Simulation summary

Calculations on Ga$_{Ru}$[0] in RuGaF$_6$ [R$\bar{3}$, no. 148] (32-atom host supercell) with r2SCAN yield an average outward displacement of the defect's nearest neighbors of -0.101 Å and a largest atomic shift in the host crystal of 0.146 Å. With HSE06, we obtain for the (110) surface of Ge3Si [I-42d] (7.9 Å film, hydrogen-capped) a valence band maximum below the vacuum level of 4.82 eV. Calculations on a (11$\bar{2}$0)-oriented surface of CaIn$_2$ [P6$_3$/mmc, no. 194] (thickness t = 7.3 Å) with r2SCAN (remark: doubtful: the cells may differ in a second way, such as a distortion that only some of them made, so their differences needn't come from the stated change) yield an electron work function of 3.87 eV. With PET-MAD-S 1.6 (machine-learned potential), we obtain for a (110)-oriented surface of La$_2$AgAs [Cmcm, no. 63] (thickness t = 8.0 Å) a surface energy γ of 0.86 J/m2. With PBEsol, we obtain for Ca$_3$YHf$_2$As$_6$ [C2/m, no. 12] a volume per atom of 22.9 Å3/atom. Calculations on P$_{Zn}$ in ZnTe (1-in-16 replacement) with HSE06 yield a theoretical maximum gap around the Fermi energy of 1.421 eV, a theoretical E$_{gap}$ (HOMO-LUMO) of 0.000 eV, a total spin magnetic moment of the cell of 1 μB and a maximum local spin moment of 0.426 μB. As measured, undoped ZnTe (F-43m) has a band gap of 2.26 eV (bulk). Calculations on a neutral S vacancy (next to 2 Cd and 2 Zn) in Cd3ZnS4 [Amm2] (32-atom cell, from the pure elements) with r2SCAN yield a formation energy E$_f$ of 3.31 eV. Calculations on a (11$\bar{2}$0)-oriented surface of Ti$_3$TaGa$_2$C$_2$ [P3m1, no. 156] (thickness t = 6.1 Å) with r2SCAN yield an electron work function of 3.30 eV. With MACE-MPA-0 (machine-learned potential), we obtain for Ti3GaO6 [R3] a G$_{VRH}$ of 62.44 GPa, a polycrystalline Young's modulus (Hill) of 169.7 GPa, a highest zone-center phonon frequency of the computed cell of 460.3 cm-1, a mixing energy relative to Ga$_2$O$_3$ and Ti$_2$O$_3$ in the R$\bar{3}$c structure of 42.29 meV atom⁻¹, a ν$_H$ of 0.359 and a v$_L$ (polycrystal) of 7.643 km/s. Calculations on a (001)-oriented surface of SbVO$_4$ [P2$_1$/c, no. 14] (thickness t = 7.7 Å) with HISS (remark: not the ground state; doubtful) yield an EA of 4.70 eV. Calculations on Ir$_{Ni}$[0] in W$_2$Ir$_9$Ni [P4/mmm, no. 123] (pure-element reservoirs, 48-atom supercell) with r2SCAN yield a formation energy E$_f$ of 0.20 eV. With r2SCAN, we obtain for Hf$_4$Ni$_2$AsP [P$\bar{1}$, no. 2] a D$_{calc}$ of 11.74 g/cm³, an average nearest-neighbor distance of 2.483 Å, a lattice parameter a of 6.333 Å, a b lattice parameter of 6.341 Å, a cell parameter along the c axis of 7.548 Å and a P–neighbour distance averaged over the 2 closest atoms of 2.301 Å. Calculations on a thin film exposing the (100) face of Ta$_2$Al$_3$ (t ≈ 9 Å, outermost Al atoms replaced with Ge) with HSE06 yield an electron work function of 4.13 eV. Calculations on a neutral P vacancy in InGa3PAs3 [Pmm2] (32-atom cell) with PBEsol (remark: doubtful: the moment doesn't fit the electron count, so bands are partly filled on this k-mesh) yield a total spin magnetic moment of the cell of 0.549 μB and a maximum local spin moment of 0.050 μB. Calculations on a two-dimensional crystal of InSe$_2$ [C2/m, no. 12] (3 ML) with HSE03 yield an EA of 5.06 eV. Calculations on B$_3$NPAs [Cm, no. 8] with PBEsol yield a volume per atom of 10.8 Å3/atom. Calculations on MgHgZn$_2$S$_4$ [R3m, no. 160] with PBEsol yield a B$_0$ of 66 GPa. Calculations on a (10$\bar{1}$0)-oriented surface of Ti$_2$CSb [P6$_3$/mmc, no. 194] (thickness t = 13.9 Å) with PBEsol yield an average DOS within approximately ±0.2 eV of the Fermi level of 0.788 states/eV per atom. Calculations on Co$_3$NiSe$_4$S$_4$ [C2/m, no. 12] with HSE06 (remark: doubtful: it includes the strain energy of another functional's geometry) yield a ΔH$_f$ of -0.28 eV atom⁻¹. With HSE06, we obtain for RhIn$_4$ [P4/mmm, no. 123] a theoretical bandgap of 0.00 eV. With DD-r²SCANH, we obtain for Cd$_3$STe$_2$ [P3m1, no. 156] a theoretical maximum gap around the Fermi energy of 1.288 eV and a theoretical E$_{gap}$ (HOMO-LUMO) of 1.288 eV. With HSE06, we obtain for Ar$_{i}$[0] in Nb$_4$AlGeC$_2$ [P$\bar{6}$m2, no. 187] (pure-element reservoirs, 32-atom supercell) (remark: doubtful: it includes the strain energy of another functional's geometry) a formation energy E$_f$ of 7.92 eV. With r2SCAN, we obtain for a (100)-oriented surface of Sc$_3$Pt$_2$Al [Immm, no. 71] (thickness t = 3.5 Å) an electron work function of 2.98 eV. Calculations on a neutral W vacancy (site 3 of 3) in Ta2W3S9Se [R3m] (45-atom cell, from the pure elements) with r²SCAN+rVV10 yield a formation energy E$_f$ of 5.63 eV. With PBEsol, we obtain for the (10-10) surface of TiPo [P63/mmc] (6.4 Å film) a surface energy γ of 0.23 J/m2. Calculations on a (110)-oriented surface of MgZrZn$_2$ [P4/mmm, no. 123] (thickness t = 8.7 Å) with LDA yield an electron work function of 3.47 eV. With HISS, we obtain for the (110) surface of Cs2InCrI6 [Fm-3m] (16.6 Å film) (remark: not the ground state) a maximum local spin moment of 3.439 μB. Calculations on a neutral C vacancy in MgTi3C [Pm-3m] (40-atom cell) with r²SCAN+D3(BJ)-ATM yield an average DOS within approximately ±0.4 eV of the Fermi level of 0.700 states/eV per atom. With PET-OMAD-S (machine-learned potential), we obtain for W$_2$S$_5$O [C2/m, no. 12] (remark: doubtful: it relaxed to a cell whose proportions differ from the given one's by over 8%) a volume per atom of 24.5 Å3/atom. With PBEsol, we obtain for Au4Cu2Li3 [C2/m] a B$_0$ of 101 GPa. With PET-OMAD-S (machine-learned potential), we obtain for a neutral Zr interstitial in Zr3Ge [P1] (32-atom cell, Zr-rich) a formation energy E$_f$ of 3.04 eV. With vdW-DF-cx, we obtain for La$_3$NPBi [P2$_1$/m, no. 11] an average DOS within approximately ±0.4 eV of the Fermi level of 0.160 states/eV per atom.